Computed values

Task: estimate the DFT-r2SCAN result for Ca5PdAg2 (Pbam).
Answer: palladium electric field gradient (V_zz) -8.42 ×10²¹ V/m², asymmetry parameter η of the Pd EFG tensor 0.16, absolute value of the nuclear quadrupole coupling constant of palladium 134 MHz, highest NQR transition frequency for Pd 40.1 MHz, silver electric field gradient (V_zz) -1.86 ×10²¹ V/m² and asymmetry parameter η of the Ag EFG tensor 0.80

Q: What does DFT-r2SCAN give for La2TiCuAs2O2 (P-4m2)?
A: The arsenic electric field gradient (V_zz) is 11.7 ×10²¹ V/m², the asymmetry parameter η of the As EFG tensor is 0.44, the absolute value of the nuclear quadrupole coupling constant of arsenic is 88.2 MHz and the highest NQR transition frequency for As is 45.5 MHz.

Q: What does DFT-r2SCAN give for Sc3Ni4B4C3 (I4/mmm)?
A: The nickel electric field gradient (V_zz) is 3.86 ×10²¹ V/m², the asymmetry parameter η of the Ni EFG tensor is 0.04, the absolute value of the nuclear quadrupole coupling constant of nickel is 15.1 MHz and the highest NQR transition frequency for Ni is 7.55 MHz.

Q: What does r2SCAN+rVV10 give for Cs3RbK4Br8 (R-3m)?
A: The cesium electric field gradient (V_zz) is -3.79 ×10²¹ V/m², the asymmetry parameter η of the Cs EFG tensor is 0.44, the absolute value of the nuclear quadrupole coupling constant of cesium is 0.314 MHz, the highest NQR transition frequency for Cs is 0.066 MHz, the rubidium electric field gradient (V_zz) is -2.04 ×10²¹ V/m² and the asymmetry parameter η of the Rb EFG tensor is 0.00.

Task: estimate the DFT-r2SCAN result for YZnSn (P63/mmc).
Answer: zinc electric field gradient (V_zz) 1.47 ×10²¹ V/m², asymmetry parameter η of the Zn EFG tensor 0.00, absolute value of the nuclear quadrupole coupling constant of zinc 4.33 MHz, highest NQR transition frequency for Zn 1.30 MHz, tin electric field gradient (V_zz) -4.40 ×10²¹ V/m² and asymmetry parameter η of the Sn EFG tensor 0.00

Q: What does DFT-r2SCAN give for FrRb2PdF5 (P4/mbm)?
A: The francium electric field gradient (V_zz) is -15.8 ×10²¹ V/m², the asymmetry parameter η of the Fr EFG tensor is 0.00, the rubidium electric field gradient (V_zz) is -4.72 ×10²¹ V/m², the asymmetry parameter η of the Rb EFG tensor is 0.59, the absolute value of the nuclear quadrupole coupling constant of rubidium is 15.2 MHz and the highest NQR transition frequency for Rb is 8.05 MHz.

Task: estimate the DFT-r2SCAN result for SrAg2SiS4 (I222).
Answer: silicon electric field gradient (V_zz) 0.65 ×10²¹ V/m², asymmetry parameter η of the Si EFG tensor 0.02, sulfur electric field gradient (V_zz) 9.18 ×10²¹ V/m², asymmetry parameter η of the S EFG tensor 0.72, absolute value of the nuclear quadrupole coupling constant of sulfur 15.4 MHz and highest NQR transition frequency for S 8.34 MHz

Task: estimate the r2SCAN+rVV10 result for Ca2LaBiN (P4/mmm).
Answer: calcium electric field gradient (V_zz) -7.73 ×10²¹ V/m², asymmetry parameter η of the Ca EFG tensor 0.05, absolute value of the nuclear quadrupole coupling constant of calcium 7.63 MHz, highest NQR transition frequency for Ca 1.63 MHz, lanthanum electric field gradient (V_zz) -32.2 ×10²¹ V/m² and asymmetry parameter η of the La EFG tensor 0.00